crystal & case & theory & remark & segregation energy relative to a substitutional site in bulk RuAl (negative = favorable segregation) [eV] \\
\hline
P substituting for Ru at the Σ7 (321)[-111] symmetric tilt grain boundary in CsCl-type RuAl & substituting for Ru 1.3 Å from the boundary plane, one solute atom per 1.00 nm² & r²SCAN & not checked against measurements; the solute relaxes over 1 Å off that site & -1.01 \\